Calculated properties

When the (111) facet of Mn-Rh compound Mn3Rh in Pm-3m (t_film = 4.1 Å) is calculated with PBEsol, the N(E) within ~0.2 eV of E_F is 1.465 states/eV per atom.
When the (100) facet of BeZn3Se4 (beryllium zinc selenide) in I-42m (t_film = 5.5 Å) is calculated with HSE06, the electron affinity is 4.8 eV.
When the (010) facet of RhNi3Si2 (rhodium nickel silicide) in Pmc2_1 (t_film = 20.7 Å) is calculated with HSE06, the calculated E_g is 0.0 eV.
When a neutral Al vacancy (next to 9 Al and 3 Cu) in CoCu2Al3 in P3m1 (54-atom cell) is calculated with r2SCAN, the mean radial shift ⟨Δr⟩ of the defect's first neighbours (negative if inward) is -0.025 Å and the largest host-atom relaxation distance is 0.044 Å.
When the (010) facet of BaHOCl in Pnma (t_film = 11.9 Å) is calculated with r2SCAN+rVV10, the VBM depth below vacuum is 5.8 eV.
When a (110)-oriented film of WRu2Si (tungsten ruthenium silicide) (~8 Å thick, indexed on the ordered crystal's axes, outermost Ru replaced by Ni) is calculated with HSE06, the calculated E_g is 0.0 eV.
When a (001) film of Y3AlSe2 (about 13 Å thick (on the ordered crystal's own axes), with La for the outermost Y) is calculated with HSE12s, the N(E) within ~0.2 eV of E_F is 0.150 states/eV per atom.
When a (010) film of CaMgO2 (about 9 Å thick, with Cd for the outermost Mg) is calculated with HSE06, the calculated E_g is 3.3 eV.
We ran r2SCAN+SOC on the point defect Ge_Al (5-fold site) in La-Co-Al compound LaCoAl6 in P4/mmm (1 out of 24) and found that its ΔE_sub is -0.7 eV.
When the (10-11) facet of Cu-Al compound Cu5Al2 in R-3m (t_film = 11.5 Å) is calculated with BEEF-vdW (remark: doubtful: a label or description may not fit the structure that was computed), the WF is 4.5 eV.
We ran HISS on Te substituting for Se (site 2 of 4) in TiHf2TaSe8 in P2/m (1 in 16) and found that its N(E) within ~0.4 eV of E_F is 0.247 states/eV per atom.
When Mg3Zn2Sn in P4/mmm is calculated with PET-MAD-S 1.6 (machine-learned potential), the elastic constant C44 is 14.87 GPa, the isotropic Poisson ratio (VRH) is 0.353, the aggregate compressional wave velocity V_P is 3.851 km/s, the S-wave velocity of the polycrystalline material is 1.834 km/s and the Debye temperature (elastic) is 228.5 K.